First-principles data

Calculations on Y2Pt2Si [C2/c] with r2SCAN yield an interband ε2 (0.5 eV) of 75, an interband ε2 (0.75 eV) of 59, an interband ε2 (1 eV) of 38, an interband ε2 (1.25 eV) of 22, an interband ε2 (1.5 eV) of 16 and an interband ε2 (2 eV) of 13. With r2SCAN, we obtain for Ti5Rh6Pd [Immm] an interband ε2 (0.5 eV) of 60, an interband ε2 (0.75 eV) of 42, an interband ε2 (1 eV) of 34, an interband ε2 (1.25 eV) of 34, an interband ε2 (1.5 eV) of 33 and an interband ε2 (2 eV) of 24. Calculations on L12 Pt3Zn [Pm-3m] with r2SCAN yield an interband ε2 (3 eV) of 12 and an interband ε2 (5 eV) of 4.8. With r2SCAN, we obtain for YZr5 [Cm] an interband ε2 (3 eV) of 15 and an interband ε2 (5 eV) of 7.0. With r2SCAN, we obtain for LiCaPt2Si2 [P-3m1] an interband ε2 (0.5 eV) of 17, an interband ε2 (0.75 eV) of 25, an interband ε2 (1 eV) of 16, an interband ε2 (1.25 eV) of 13, an interband ε2 (1.5 eV) of 11 and an interband ε2 (2 eV) of 9.4. With r2SCAN, we obtain for Hf4AuC2Sb [P-6m2] an interband ε2 (3 eV) of 9.6 and an interband ε2 (5 eV) of 9.7. With r2SCAN, we obtain for Mg5Sn2 [Ibam] an interband ε2 (0.5 eV) of 50, an interband ε2 (0.75 eV) of 36, an interband ε2 (1 eV) of 31, an interband ε2 (1.25 eV) of 29, an interband ε2 (1.5 eV) of 35 and an interband ε2 (2 eV) of 37. Calculations on Hf2PdZn6 [P-3m1] with r2SCAN yield an interband ε2 (0.5 eV) of 111, an interband ε2 (0.75 eV) of 75, an interband ε2 (1 eV) of 48, an interband ε2 (1.25 eV) of 32, an interband ε2 (1.5 eV) of 23 and an interband ε2 (2 eV) of 17.